- tetragonal Ti2Rh (I4/mmm), -3% uniaxial deformation along [001], cell otherwise fixed: HSE06 hybrid DFT lowest ω_opt(Γ) (< 0 if imaginary) 189.5 cm^-1
- orthorhombic Sn2GePb5 (Cmm2), +1% (001) biaxial strain: PET-OMAD-S (machine-learned potential) average volume per atom 37.4 A^3/atom
- tetragonal MoRh3Al2 (P4/mmm): BEEF-vdW DOS within ~0.2 eV of E_F 0.433 states/eV per atom, isotropic shear modulus μ (Hill approximation) 120.5 GPa, Hill Young's modulus E_H 303.8 GPa, C11 386.1 GPa, C12 97.12 GPa, C13 154.6 GPa
- tetragonal Na2SrBiF (P4/mmm): DFT (PBEsol) lowest ω_opt(Γ) (< 0 if imaginary) 69.79 cm^-1
- Au2Ge2BiSb (Pm), +0.5% uniaxial strain along [001]: r2SCAN meta-GGA average volume per atom 22.8 A^3/atom
- orthorhombic Al4CO4 (Cmc2_1): HSE06 hybrid DFT calculated min. direct gap 5.354 eV
- hexagonal Nb4SiC2P (P-6m2): BEEF-vdW E_f -0.70 eV/atom
- tetragonal HfZrSi2O8 (I-4), +1.2% (001) biaxial strain: optPBE-vdW E_strain 3.969 meV/atom, mean in-plane normal stress in the tension-positive convention 5.513 GPa